Within r2SCAN+rVV10, the (01-13) surface plane of Bi2SnSb2Se4 in P-3m1 is found to have a surface energy of 0.51 J/m2. Within r2SCAN+U, the (11-23) surface plane of InCr2W2O3F9 in R32 (remark: may be polar) is found to have a surface energy of 0.99 J/m2.